Calculated properties

TASK run on O interstitial near the amorphous ZrO2/amorphous Al2O3 interface, a-Al2O3, 2.7 Å from interface 1, neighbours 1 Al + 1 O at q = +2, 2 Al + 1 Zr at q = -2 (remark: one site in one model; the same calculation in HSE06 missed its lab check) finished: ε(+2/0) − E_VBM, a-ZrO2 = 0.44 eV